Computed values

* monoclinic hafnium(IV) oxide (P2_1/c), niobium-barium pair (Nb_Hf–Ba_Hf), charge -2, spin 1/2, about C1 symmetry, nucleus: Hf with 7 O at 2.05 to 2.23 Å, 3.37 Å from the atom with the most spin: r2SCAN on HSE06 geometries net spin on the atom (in its Voronoi cell) 0.007 electrons
* 4H-SiC (P63mc), Sc on Si's site next to Sc on Si's site, 4H polytype, charge -1, spin 1/2, on the quasi-cubic site of Si and the quasi-cubic site of Si, about C1 symmetry, nucleus: C with 2 Si at 1.81 to 1.82 Å and 2 Sc at 2.09 to 2.12 Å, with the most spin: r2SCAN on HSE06 geometries net spin on the atom (in its Voronoi cell) 0.542 electrons
* ordered Hf0.5Zr0.5O2 (Pc), hydrogen-yttrium pair (H_i–Y_Hf), polar orthorhombic phase, Hf and Zr in alternate (001) planes, charge +1, spin 1/2, about C1 symmetry, nucleus: Hf with 7 O at 2.07 to 2.16 Å and 1 H at 2.42 Å, 3.22 Å from the atom with the most spin: HSE06 hybrid DFT net spin on the atom (in its Voronoi cell) -0.005 electrons, net d spin on the atom (in its PAW sphere) -0.005 electrons